Computed values

At the TASK on r²SCAN geometries level, F-43m ZnTe with [N_Te] = 1.1×10²¹ cm⁻³ (6.25% of Te sites) (periodic array of neutral dopants, at the undoped r2SCAN+rVV10 lattice, no spin-orbit coupling) (remark: not checked against measurements) shows a distance of EF below the VB edge of 0.211 eV and an energy difference between the conduction band edge and the Fermi level (Ec − EF) of 2.199 eV. At the r²SCAN molecular dynamics level, the recoil ejection of HfCl from the surface of amorphous HfO2 with 6.7 OH per 100 Å², then with 0.8 OH per 100 Å² replaced by Cl (kick along the outward normal to the group HfCl as a whole, which has 6 Hf-O bonds to the surface and whose Hf lies 2.19 Å below the highest atom, 1.19 nm² cell at 0 K) (remark: not checked against measurements; it probably comes clear as an ion, and the cost of making it neutral is counted; may be off, as the trajectory didn't conserve energy well; a learned potential made the glass) shows an estimated residual outward kinetic energy of HfCl(OH)4 after escape, for a recoil energy of 14.72 eV of 0.10 eV. According to HSE06, a zinc–vacancy defect pair (Zn_{Al}–V_{Al}) in wurtzite AlN (charge -1, spin 3/2, about Cs symmetry) has a spin population summed over all Al atoms of 0.02 electrons, a spin population summed over all N atoms of 2.97 electrons and a spin population summed over all Zn atoms of 0.01 electrons. At the B3LYP-D4/C-PCM level, the third transition state in the aqueous cleavage of the Ge-Ge bond of Ge(GeH3)(OH)2-GeH3 (a cluster model of germanium) by HF2⁻ (6 further explicit waters, etchant at 1 mol/L, associative path; at this point: H transfer) shows a Ge–Ge distance to the leaving group of 4.912 angstrom and a magnitude of the imaginary frequency ν‡ of 912 cm⁻¹. At the r²SCAN ΔSCF level, Mg on In's site next to Mo on In's site in bixbyite In2O3 (Ia-3) (charge +2, on the In site with 6 O at 2.18 Å and the In site with 6 O at 2.13 to 2.23 Å, atom: Mg with 6 O at 2.03 to 2.51 Å, part of the defect) (remark: such values missed their lab check, which had only other elements; the frozen core may make Mg's shifts 10 to 20% too large) shows a ΔEB(Mg 2p) relative to Mg_In (q = -1) of 1.28 eV, a Mg 2p initial-state CLS vs. Mg_In (q = -1) of 1.28 eV and a final-state contribution to the Mg 2p core-level shift relative to Mg on the In site in charge state -1 of 0.00 eV. At the r²SCAN+rVV10 level, wurtzite-structure Al0.75Sc0.25N containing 2.08 at.% zinc and 2.08 at.% zirconium relative to total cations (stress-free, one quasi-random Al34Sc12ZrZnN48 cell, lowest unconstrained path found for polarization reversal in 48 formula units) shows a volume per cation at the transition state of 22.95 Å^3, a saddle-point c/a ratio of 1.534 and a theoretical band gap (at the transition state) of 3.1 eV. According to ωB97M-V/SMD//B3LYP-D4, the aqueous cleavage of the Si-Si bond of Si(OH)3-SiF3 (a cluster model of silicon) by OH⁻ (3 further explicit waters, etchant at 1 mol/L, associative path) (remark: this method missed its lab check; in ωB97M-V/SMD it lies below a neighboring minimum, so is no barrier from that side) has a G(TS3, 2 H transfers) − ΣG(isolated reactants) at 25 °C of -17.8 kJ/mol. According to BEEF-vdW on rev-vdW-DF2 geometries, an ordered monolayer of the phosphonic acid C10H6F17O3P (R-PO(OH)2 → RPO3H* + ½ H2, R = 1H,1H,2H,2H-perfluorodecyl) on uncoated θ-TaN(0001) whose outermost layer is Ta (3.36 molecules per nm², 1 per cell) (remark: this kind of calculation missed its lab check; such changes were mostly too negative; a packing that reacted further is lower, so the layer may not last) has a work function shift relative to the uncoated surface of -2.37 eV. At the PBEsol ΔSCF on r²SCAN+rVV10 geometries level, a surface O atom (bonded to H, and to O of the adsorbate; accepting an H bond from O, donating an H bond to O; 0.5 Å above the adsorbate-free surface's top heavy atom) beside reacted atomic O (turned into HO2 (with OH from the slab, on Si)) on α-quartz SiO2(10-10) carrying 7.6 nm⁻² of vicinal silanols (coverage 0.76 per nm²) (remark: its lab check passed, but had no case like this; other products may be lower; less sure, as electrons probably drifted into a level that the hole pulls down) shows a binding energy Eb of the oxygen 1s level with respect to the vacuum level of the surface without adsorbates (calibrated to one measured line) of 539.75 eV and a ΔBE(O 1s) vs. the substrate peak of 1.68 eV. According to PBEsol, the band of the antisymmetric deformation of CH3 bonded to Si (6 modes per cell) at the reacting site after the step O-H* + SiMe3(NMe2) → O-SiMe3* + HNMe2 on Si0.5Ge0.5(100), with OH on each dimer's Si and H on its Ge, on alternate sides of the row (1.2 nm² cell) (remark: not checked against measurements; one random arrangement of the alloy; the product may have lower forms) has an infrared band strength per cell for out-of-plane polarisation of 12 km/mol. According to HSE06, a magnesium–magnesium defect pair (Mg_{Ga}–Mg_{Ga}) in wurtzite GaN (P6_3mc) (charge -1, spin 1/2, about Cs symmetry, nucleus: Ga with 4 N at 1.91 to 1.96 Å, 3.7 Å from the atom with the most spin, mean of 2 alike) has an e²qQ/h for ⁶⁹Ga of -11.6 MHz, an asymmetry parameter η of 0.49, a spin density integrated over the atom's Voronoi cell of -0.001 electrons and a PAW-sphere p spin population of the atom of -0.001 electrons. At the PBEsol on r²SCAN geometries level, dissolved V in NbSi2 (P6222) (rich limits set by the pure elements or spontaneous vacancies, ignoring other compounds) (remark: the same calculation in r2SCAN missed its lab check; this route is in doubt) shows an equilibrium Ea for Nb-vacancy-assisted diffusion from the ground-state site, Nb-rich of 8.71 eV and a Si-rich equilibrium activation enthalpy of diffusion via V_Nb, with its most stable site as the zero of energy of 6.73 eV. At the harmonic transition-state theory on optB88-vdW//rev-vdW-DF2 level, the NH3 + O → NH2 + OH reaction with all species adsorbed on Ir(100) (remark: the same calculation in rev-vdW-DF2 missed its lab check on barriers) shows a log10 of the reverse rate coefficient in s⁻¹ per surface site at 300 °C, for unit coverages of the reacting species of 6.1. According to RPBE//rev-vdW-DF2, the elementary step CNH2* → CNH* + H* at the Al/Ru-terminated (110) surface of RuAl (remark: not checked against measurements) has a reaction energy with each species adsorbed separately of 0.17 eV. At the r²SCAN level, an O atom (bonded to 3 In and 1 Ga; 2.63 Å from the defect) at an O vacancy (charge 0; the missing O was bonded to 2 In, 1 Ga and 1 Zn; nearest metals Zn at 1.7 Å, Ga at 1.7 Å, In at 2.4 Å, In at 2.4 Å and Ga at 3.3 Å) in amorphous In-Ga-Zn oxide (In:Ga:Zn = 4:1:1) (remark: not checked against measurements; a learned potential made the glass; with the core hole its sign may differ) shows an initial-state O 1s core-level binding energy shift relative to the O average in the defect-free film of 0.37 eV and an initial-state oxygen 1s core-electron binding energy minus that of the same atom without the defect of 0.11 eV. At the r²SCAN with HSE06 band edges level, the gold interstitial in cubic BAs (remark: a lower state may be missing; a charge may not be stable) shows an E_ZPL (hole capture, initial charge 0) of 1.33 eV. According to ωB97X-D3(BJ), the gas-phase oxidative addition Rh(C2H4)Cp + HBr → RhH(C2H4)CpBr has a Rh Hirshfeld charge (product) of 0.35 e. At the r²SCAN + transition-state theory level, interstitial hydrogen in amorphous indium tungsten zinc oxide (In:W:Zn = 3:1:2) (155-atom sample no. 2) (remark: a learned potential made the glass; the activation energy is too high, to judge by measurements on In-Ga-Zn oxides) shows an activation energy of the defect's diffusivity at charge +1, 100 to 400 °C of 0.99 eV and a log10 of the frequency factor D0 for diffusion in cm²/s, charge +1, 100–400 °C of -2.6. At the HISS level, Sc on Si's site in 3C-SiC (F-43m) (net spin 1 μB at charge 0 and 0 μB at charge -1) (remark: such values missed their lab check) shows an emission FWHM at 0 K for electron capture in charge state 0 of 0.45 eV. According to LAK on r²SCAN geometries, an O atom (bonded to 2 In and 1 Ga; 3.94 Å from the defect) at an O vacancy (charge +2; the missing O was bonded to 4 In; nearest metals In at 2.2 Å, In at 2.4 Å, In at 2.7 Å, In at 2.8 Å and In at 3.5 Å) in amorphous mixed oxide of indium, gallium and zinc in the atomic proportions 10:1:1 (remark: such values missed their lab check; a learned potential made the glass) has a ¹⁷O quadrupolar coupling constant C_Q of 4.79 MHz. At the r²SCAN level, interfacial Sc in the Mo(110)/Al2O3(0001) coincidence interface (alpha polymorph of Al2O3, Al-terminated) (most stable interstitial site, one solute atom per 0.77 nm², matched at 11:4 surface cells, rotated by 7.1°, Al2O3 strained by 2.4% and -3.9%) (remark: not checked against measurements; an idealized interface, with no sites tried inside the Al2O3; the cell's two interfaces act on each other across the thin layer) shows an energy change on moving the solute from a substitutional site in bulk Mo to the segregation site of -1.83 eV. According to r²SCAN+rVV10//rev-vdW-DF2, the surface reaction CH3CHNCH3_ads → CH3CNCH3_ads + H_ads on NiSi(010) terminated by both Ni and Si atoms (axis convention b < a < c) (remark: the same calculation in rev-vdW-DF2 missed its lab check) has a barrier height from the adsorbed reactant to the transition state of 0.79 eV and a TS energy vs. gas-phase reactant of -1.82 eV. According to r²SCAN+rVV10, the band of the N-H stretch of hydrogen-bonded NH bonded to two Si (one mode per cell) at the reacting site after the step O-H* + HfCl4 → O-HfCl3* + HCl on β-Si3N4(0001) with OH and NH coverages of 6.0 and 6.0 nm⁻² (1.5 nm² cell) (remark: such values missed their lab check in r2SCAN+rVV10; the product may have lower forms) has a vibrational frequency in the harmonic approximation of 3494 cm⁻¹ and an ω_harm (D in place of H) of 2553 cm⁻¹. According to HSE06, substitutional niobium in diamond-cubic Ge (remark: an unsure finite-size correction; this method missed its lab check on levels) has a zero-phonon line for electron capture in charge state 0 of 0.59 eV.